DFT results

compound  symmetry  case  method  remark  result
Y₃Pt₇Si₄  #12  -  r2SCAN  -  net magnetization 0.00 Bohr magnetons per atom
BN  P63/mmc  -  r2SCAN+rVV10  no self-trapped carrier was found  self-trapping energy of the hole polaron 0.00 eV
ScAlN₂  #33  -  HSE06  -  volume per atom 12.1 Å³/atom
HfSi₂  #70  -  r2SCAN  -  shear modulus 111 GPa; elastic modulus (E) 264 GPa
hexagonal Mn₅Si₃  -  -  r2SCAN+rVV10  -  net magnetization 1.74 Bohr magnetons per atom
(011̄2) Fe₂Co₃Si surface  #164  -  r2SCAN  -  work function Φ 4.86 eV
(0 1 3) ZrCuGe surface  #62  -  PBEsol  -  work function Φ 4.15 eV
La₃Zn₃Ga₂  #63  -  a learned potential, on slabs that it relaxed and DFT didn't  -  weighted surface energy ⟨γ⟩ from the Wulff construction (slabs optimised with an ML potential, not with DFT) 1.12 J/m²; percentage area of the dominant form in the equilibrium habit, from slabs optimised with a machine-learned interatomic potential and not DFT 27 %; flatness of the Wulff construction from slabs optimized with a machine-learned interatomic potential and not with DFT 1.103; elongation of the equilibrium crystal shape from slabs relaxed with a machine-learned potential rather than DFT 1.08; sphericity of the equilibrium crystal shape from slabs relaxed with a machine-learning potential rather than DFT 0.95
LiMoO₃  #9  -  r2SCAN+U  -  shear modulus 89 GPa; elastic modulus (E) 220 GPa
Ag₆ZnIn₃  #11  -  r2SCAN  -  volume per atom 18.6 Å³/atom
(2 2 1) Mo₂IrB₂ surface  #58  -  PBEsol  -  work function Φ 5.01 eV
(1 1 1) SbPO₂F₆ surface  #2  -  r2SCAN+rVV10  -  surface energy γ 0.12 J/m²
Y₃₁RuAg₃₂  #229  -  r2SCAN  -  volume per atom 23.5 Å³/atom
sulvanite Cu₃NbTe₄  -  -  r2SCAN+rVV10  -  ΔHf -0.33 eV/atom
LuGa(BO3)2  R-3  (10-14) surface  the study of adsorption in HSE06+D4 (starting from r2SCAN's structures)  -  E_ads of NH₃ (HSE06+D4) -1.39 eV
alpha-cristobalite GeO₂  #92  -  DD-RSH-CAM with spin-orbit coupling  -  calculated DD-RSH-CAM Eg(min. direct) − Eg(fundamental) 0.00 eV